Computed values

- MnFeCoAl in F-43m: r²SCAN formation energy -0.2 eV per atom
- Co₂Al in P3̄m1, (0001) slab: r²SCAN surface energy 2.4 J/m²